Computed values

crystal; space group; functional; result
type-d KCuF3; -; DFT-r2SCAN; "bulk-to-shear modulus ratio 1.97; longitudinal sound velocity vL 5.15 km/s; transverse sound velocity 2.83 km/s; average elastic wave velocity vm 3.16 km/s; Debye temperature TD 397 K; minimal lattice thermal conductivity (k_min) 1.1 W m⁻¹ K⁻¹"
YCo2Al5; Immm; DFT-r2SCAN; mean atomic volume 16.1 Å^3/atom